Calculated properties

PET-OMat-S (machine-learned potential) run on TiMo3W2PtCu (space group Pm) finished: lowest optical phonon at the zone centre (negative if imaginary) = 70.59 cm⁻¹
r2SCAN run on YCuPb (space group P63/mmc) finished: lowest optical phonon at the zone centre (negative if imaginary) = -90.49 cm⁻¹
PET-MAD-S 1.6+D3(BJ) (machine-learned potential) run on C5H5Br2N (space group Pca21), at 6 GPa finished: lowest optical phonon at the zone centre (negative if imaginary) = 10.11 cm⁻¹
MACE-MPA-0 (machine-learned potential) run on LaLu2Ni4Zn2 (space group C2/m) finished: lowest optical phonon at the zone centre (negative if imaginary) = 64.01 cm⁻¹
PBEsol run on InAlS3 (space group P63/mmc), -1% biaxial strain in the (10-10) plane finished: lowest optical phonon at the zone centre (negative if imaginary) = 48.59 cm⁻¹
r2SCAN run on CsNa5As2 (space group Immm) finished: lowest optical phonon at the zone centre (negative if imaginary) = 24.87 cm⁻¹
PET-OMAD-S (machine-learned potential) run on BeHgSiSe4 (space group I-4) finished: lowest optical phonon at the zone centre (negative if imaginary) = 52.53 cm⁻¹
r²SCAN+D3(BJ) run on CS14 (space group R-3m) finished: lowest optical phonon at the zone centre (negative if imaginary) = 33.76 cm⁻¹
EAM (force field) run on TaW6Mo (space group P4/mmm) finished: lowest optical phonon at the zone centre (negative if imaginary) = 124.7 cm⁻¹
PBEsol run on CaCu2O2 (space group I41/amd) finished: lowest optical phonon at the zone centre (negative if imaginary) = 47.81 cm⁻¹, mean electronic relative permittivity = 6.780, long-wavelength refractive index (mean over directions) = 2.604
MACE-MPA-0 (machine-learned potential) run on Ti3N (space group P6322) finished: lowest optical phonon at the zone centre (negative if imaginary) = 121.4 cm⁻¹
Stillinger-Weber (force field) run on Cd2Hg3Te5 (space group I-4m2) finished: lowest optical phonon at the zone centre (negative if imaginary) = 31.96 cm⁻¹
PBEsol run on YRh2B2C (space group I4/mmm), at 10 GPa finished: lowest optical phonon at the zone centre (negative if imaginary) = 114.9 cm⁻¹
PET-MAD-S 1.6+D3(BJ) (machine-learned potential) run on C28H16N2 (space group C2/c), at 3 GPa finished: lowest optical phonon at the zone centre (negative if imaginary) = 18.28 cm⁻¹
PET-MAD-S 1.6 (machine-learned potential) run on CdSnMg2Te4 (space group I-4) finished: lowest optical phonon at the zone centre (negative if imaginary) = 37.04 cm⁻¹
SevenNet-l3i5+D3(BJ) (machine-learned potential) run on Ga3AlSe2S2 (space group P3m1) finished: lowest optical phonon at the zone centre (negative if imaginary) = 18.59 cm⁻¹